Simulation summary

| Compound | Symmetry | Method | Result |
|---|---|---|---|
| Ta2NbMoC4 | R3m, no. 160 | MS2 | density of states within about 0.2 eV of the Fermi level 0.387 states/eV per atom |
| Pb2ScNbO6 | P4/mmm | SevenNet-0 (machine-learned potential) | formation energy -2.2 eV/atom |
| AgFeSbO4 | P4322 | PBE+U | largest spin moment on one atom 3.740 μB |
| WMoS2Te2 | P-6m2 | r2SCAN+rVV10 | formation energy -0.6 eV/atom |